First-principles data

With r2SCAN, we obtain for C diffusion along the coincidence interface of Ir(111) with bcc Ta(110) (6:5 lattice match, 19.5° rotation, strains of 0.8% and -1.3% in Ta) (remark: this method missed its lab check; an idealized interface; the defect probably lies lower away from the interface; a lower state lies just beyond the searched zone) an energy of the interstitial C above the most stable state of C there of 0.00 eV.